glassy Se₅₄Sb₂₆Ge₂₀ by r2SCAN+rVV10 (remark: a learned potential made the glass; this method failed its lab check; its conductivities tend to be low) -> Allen-Feldman thermal conductivity (600 K) 0.160 W/(m K)
glassy HfO₂-SiO₂-La₂O₃ (molar ratio 55.9:32.4:11.7) by r2SCAN+rVV10 (remark: a learned potential made the glass; this method failed its lab check; its conductivities tend to be low) -> Allen-Feldman thermal conductivity (600 K) 0.782 W/(m K)
glassy ZrO₂-Al₂O₃-TiO₂ (molar ratio 71.2:22.7:6.1) by r2SCAN+rVV10 (remark: a learned potential made the glass; this method failed its lab check; its conductivities tend to be low) -> Allen-Feldman thermal conductivity (100 K) 0.482 W/(m K), Allen-Feldman thermal conductivity (150 K) 0.711 W/(m K), Allen-Feldman thermal conductivity (200 K) 0.881 W/(m K), Allen-Feldman thermal conductivity (250 K) 1.00 W/(m K), Allen-Feldman thermal conductivity (400 K) 1.20 W/(m K), Allen-Feldman thermal conductivity (500 K) 1.27 W/(m K)
glassy Te₆₅S₂₀Sb₁₅ by r2SCAN+rVV10 (remark: a learned potential made the glass; this method failed its lab check; its conductivities tend to be low) -> Allen-Feldman thermal conductivity (100 K) 0.138 W/(m K), Allen-Feldman thermal conductivity (150 K) 0.143 W/(m K), Allen-Feldman thermal conductivity (200 K) 0.145 W/(m K), Allen-Feldman thermal conductivity (250 K) 0.146 W/(m K), Allen-Feldman thermal conductivity (400 K) 0.147 W/(m K), Allen-Feldman thermal conductivity (500 K) 0.147 W/(m K)
amorphous Ge27As22Se51 by r2SCAN+rVV10 (remark: a learned potential made the glass; this method failed its lab check; its conductivities tend to be low) -> Allen-Feldman thermal conductivity (100 K) 0.146 W/(m K), Allen-Feldman thermal conductivity (150 K) 0.157 W/(m K), Allen-Feldman thermal conductivity (200 K) 0.161 W/(m K), Allen-Feldman thermal conductivity (250 K) 0.164 W/(m K), Allen-Feldman thermal conductivity (400 K) 0.167 W/(m K), Allen-Feldman thermal conductivity (500 K) 0.168 W/(m K)
glassy TiO₂-ZrO₂-Al₂O₃ (molar ratio 58.6:36.6:4.7) by r2SCAN+rVV10 (remark: a learned potential made the glass; this method failed its lab check; its conductivities tend to be low) -> Allen-Feldman thermal conductivity (600 K) 1.34 W/(m K)
amorphous Al51La33Ta16 oxide by r2SCAN+rVV10 (remark: a learned potential made the glass; this method failed its lab check; its conductivities tend to be low) -> Allen-Feldman thermal conductivity (600 K) 0.938 W/(m K)
glassy Hf₀.₇₈La₀.₂₂O₀.₈₇N₀.₆₈ by r2SCAN+rVV10 (remark: a learned potential made the glass; this method failed its lab check; its conductivities tend to be low) -> Allen-Feldman thermal conductivity (100 K) 0.406 W/(m K), Allen-Feldman thermal conductivity (150 K) 0.536 W/(m K), Allen-Feldman thermal conductivity (200 K) 0.633 W/(m K), Allen-Feldman thermal conductivity (250 K) 0.704 W/(m K), Allen-Feldman thermal conductivity (400 K) 0.817 W/(m K), Allen-Feldman thermal conductivity (500 K) 0.852 W/(m K)
glassy TiO₂-SiO₂ (39 mol% SiO₂, balance TiO₂) by r2SCAN+rVV10 (remark: a learned potential made the glass; this method failed its lab check; its conductivities tend to be low) -> Allen-Feldman thermal conductivity (100 K) 0.468 W/(m K), Allen-Feldman thermal conductivity (150 K) 0.655 W/(m K), Allen-Feldman thermal conductivity (200 K) 0.788 W/(m K), Allen-Feldman thermal conductivity (250 K) 0.887 W/(m K), Allen-Feldman thermal conductivity (400 K) 1.06 W/(m K), Allen-Feldman thermal conductivity (500 K) 1.12 W/(m K)
amorphous Zn50In29Ga21 oxide by r2SCAN+rVV10 (remark: a learned potential made the glass; this method failed its lab check; its conductivities tend to be low) -> Allen-Feldman thermal conductivity (100 K) 0.453 W/(m K), Allen-Feldman thermal conductivity (150 K) 0.584 W/(m K), Allen-Feldman thermal conductivity (200 K) 0.671 W/(m K), Allen-Feldman thermal conductivity (250 K) 0.730 W/(m K), Allen-Feldman thermal conductivity (400 K) 0.820 W/(m K), Allen-Feldman thermal conductivity (500 K) 0.846 W/(m K)
glassy Se₇₉Sb₁₁Ge₁₀ by r2SCAN+rVV10 (remark: a learned potential made the glass; this method failed its lab check; its conductivities tend to be low) -> Allen-Feldman thermal conductivity (600 K) 0.134 W/(m K)
glassy Te₅₄Sb₄₀Ge₆ by r2SCAN+rVV10 (remark: a learned potential made the glass; this method failed its lab check; its conductivities tend to be low) -> Allen-Feldman thermal conductivity (600 K) 0.153 W/(m K)
glassy Si₀.₅₂Al₀.₃₄La₀.₁₄O₁.₅₁N₀.₁₇ by r2SCAN+rVV10 (remark: a learned potential made the glass; this method failed its lab check; its conductivities tend to be low) -> Allen-Feldman thermal conductivity (600 K) 1.03 W/(m K)
glassy Ta₂O₅-SiO₂ (molar ratio 50.4:49.6) by r2SCAN+rVV10 (remark: a learned potential made the glass; this method failed its lab check; its conductivities tend to be low) -> Allen-Feldman thermal conductivity (100 K) 0.320 W/(m K), Allen-Feldman thermal conductivity (150 K) 0.424 W/(m K), Allen-Feldman thermal conductivity (200 K) 0.499 W/(m K), Allen-Feldman thermal conductivity (250 K) 0.556 W/(m K), Allen-Feldman thermal conductivity (400 K) 0.664 W/(m K), Allen-Feldman thermal conductivity (500 K) 0.704 W/(m K)
glassy SiO₂-K₂O-P₂O₅ (molar ratio 66.7:19.3:14) by r2SCAN+rVV10 (remark: a learned potential made the glass; this method failed its lab check; its conductivities tend to be low) -> Allen-Feldman thermal conductivity (100 K) 0.330 W/(m K), Allen-Feldman thermal conductivity (150 K) 0.421 W/(m K), Allen-Feldman thermal conductivity (200 K) 0.483 W/(m K), Allen-Feldman thermal conductivity (250 K) 0.529 W/(m K), Allen-Feldman thermal conductivity (400 K) 0.615 W/(m K), Allen-Feldman thermal conductivity (500 K) 0.648 W/(m K)
glassy C₂₂Si₇₈ (density 2.515 g/cm³) by r2SCAN+rVV10 (remark: a learned potential made the glass; this method failed its lab check; its conductivities tend to be low) -> Allen-Feldman thermal conductivity (600 K) 0.846 W/(m K)
glassy C₀.₅H₀.₅ (density 1.738 g/cm³) by r2SCAN+rVV10 (remark: a learned potential made the glass; this method failed its lab check; its conductivities tend to be low) -> Allen-Feldman thermal conductivity (100 K) 0.358 W/(m K), Allen-Feldman thermal conductivity (150 K) 0.536 W/(m K), Allen-Feldman thermal conductivity (200 K) 0.676 W/(m K), Allen-Feldman thermal conductivity (250 K) 0.788 W/(m K), Allen-Feldman thermal conductivity (400 K) 1.01 W/(m K), Allen-Feldman thermal conductivity (500 K) 1.11 W/(m K)
glassy SnO₂-In₂O₃ (32.5 mol% In₂O₃, balance SnO₂) by r2SCAN+rVV10 (remark: a learned potential made the glass; this method failed its lab check; its conductivities tend to be low) -> Allen-Feldman thermal conductivity (100 K) 0.438 W/(m K), Allen-Feldman thermal conductivity (150 K) 0.579 W/(m K), Allen-Feldman thermal conductivity (200 K) 0.677 W/(m K), Allen-Feldman thermal conductivity (250 K) 0.746 W/(m K), Allen-Feldman thermal conductivity (400 K) 0.854 W/(m K), Allen-Feldman thermal conductivity (500 K) 0.886 W/(m K)
glassy CaO-Al₂O₃-SiO₂ (molar ratio 49.1:22.7:28.2) by r2SCAN+rVV10 (remark: a learned potential made the glass; this method failed its lab check; its conductivities tend to be low) -> Allen-Feldman thermal conductivity (600 K) 1.09 W/(m K)
amorphous Zr35La13Te52 oxide by r2SCAN+rVV10 (remark: a learned potential made the glass; this method failed its lab check; its conductivities tend to be low) -> Allen-Feldman thermal conductivity (100 K) 0.319 W/(m K), Allen-Feldman thermal conductivity (150 K) 0.424 W/(m K), Allen-Feldman thermal conductivity (200 K) 0.499 W/(m K), Allen-Feldman thermal conductivity (250 K) 0.552 W/(m K), Allen-Feldman thermal conductivity (400 K) 0.639 W/(m K), Allen-Feldman thermal conductivity (500 K) 0.665 W/(m K)
glassy Al₀.₅₅Si₀.₄₅O₁.₀₇N₀.₄₄ by r2SCAN+rVV10 (remark: a learned potential made the glass; this method failed its lab check; its conductivities tend to be low) -> Allen-Feldman thermal conductivity (100 K) 0.507 W/(m K), Allen-Feldman thermal conductivity (150 K) 0.787 W/(m K), Allen-Feldman thermal conductivity (200 K) 0.997 W/(m K), Allen-Feldman thermal conductivity (250 K) 1.15 W/(m K), Allen-Feldman thermal conductivity (400 K) 1.42 W/(m K), Allen-Feldman thermal conductivity (500 K) 1.51 W/(m K)
amorphous Ta80Al12Nb8 oxide by r2SCAN+rVV10 (remark: a learned potential made the glass; this method failed its lab check; its conductivities tend to be low) -> Allen-Feldman thermal conductivity (100 K) 0.345 W/(m K), Allen-Feldman thermal conductivity (150 K) 0.465 W/(m K), Allen-Feldman thermal conductivity (200 K) 0.552 W/(m K), Allen-Feldman thermal conductivity (250 K) 0.617 W/(m K), Allen-Feldman thermal conductivity (400 K) 0.731 W/(m K), Allen-Feldman thermal conductivity (500 K) 0.771 W/(m K)
glassy Ge₄₀Te₃₇Sb₂₃ by r2SCAN+rVV10 (remark: a learned potential made the glass; this method failed its lab check; its conductivities tend to be low) -> Allen-Feldman thermal conductivity (600 K) 0.168 W/(m K)
glassy Bi₂O₃-PbO-BaO (molar ratio 27.4:47.1:25.5) by r2SCAN+rVV10 (remark: a learned potential made the glass; this method failed its lab check; its conductivities tend to be low) -> Allen-Feldman thermal conductivity (600 K) 0.377 W/(m K)